DFT results

At the DFT-LDA level, PtNiCu3 (No. 160) (+3% (0001) biaxial strain, out-of-plane dimension fixed) shows a net spin moment of 0.08 μB/atom.